Computed values

monoclinic TbO(OH), (001) face, atoms: as cut, against: GaAs by band alignment (HSE06, as a correction to r²SCAN+rVV10) (remark: 4f levels left out) -> ΔE_c relative to GaAs (HSE06) 0.78 eV, hole barrier height Φ_h from GaAs (HSE06) 3.34 eV, HSE06 min(CBO, VBO) vs. GaAs 0.78 eV
(001) Hf3SnO8 surface in #3, against: GaAs by band alignment (HSE06, as a correction to r²SCAN) -> ΔE_c relative to GaAs (HSE06) 1.10 eV, hole barrier height Φ_h from GaAs (HSE06) 3.05 eV, HSE06 min(CBO, VBO) vs. GaAs 1.10 eV